Ag$_{2}$SiSe$_{3}$ (Cmc2$_{1}$, No. 36) by r2SCAN+rVV10 => first-neighbor distance r(Si–Se) 2.23 Å, first-neighbor distance r(Ag–Se) 2.59 Å
Ba-Mg-Bi compound BaMg$_{6}$Bi$_{4}$ (I4/mmm, No. 139) by r2SCAN+rVV10 => average Ba Bader charge 1.27 e, average Mg Bader charge 1.42 e, average Bi Bader charge -2.45 e
In6Ga8Sn (R-3) by DFT-r2SCAN => Drude plasma energy ħΩ_p 6.83 eV, RMS Fermi velocity 10.1 ×10⁵ m/s, ρ·λ 11.5 ×10⁻¹⁶ Ω m², minimum unscreened plasma frequency 6.66 eV, ω$_{p}$,max 6.91 eV, figure of merit ρλ along the optimal transport axis 11.3 ×10⁻¹⁶ Ω m²
europium tantalum oxide Eu$_{2}$Ta$_{2}$O$_{7}$ (Cmcm, No. 63) by DFT-r2SCAN => partial DOS of Eu 5d states at E$_{F}$ per eV and Eu atom 0.028, partial DOS of Eu 4f states at E$_{F}$ per eV and Eu atom 1.93, partial DOS of Ta 5d states at E$_{F}$ per eV and Ta atom 0.36, partial DOS of O 2p states at E$_{F}$ per eV and O atom 0.028